Computed values

TlI(010)/BaI2(101), lattice match 2 / r2SCAN+rVV10 / W_sep: 0.352 J m-2 / minimum distance across the interface d_min: 3.26 Å / dipole-induced potential shift at the interface: -0.251 eV